First-principles data

According to BLYP, MgZn4S5 [R3m] has a mean electron effective mass of 0.17 electron masses.
According to DFT-PBEsol, rhombohedral InScZnO₄ [R3m] (uniaxial strain ε = +3% along [11̄00]) has a mean electron effective mass of 0.25 electron masses.
According to DFT-PBEsol, GaScAl2O6 [R3] (-0.75% biaxial strain in the (0001) plane) has a mean electron effective mass of 0.45 electron masses.
According to WC, YGaN2 [I41/amd] has a mean electron effective mass of 0.42 electron masses.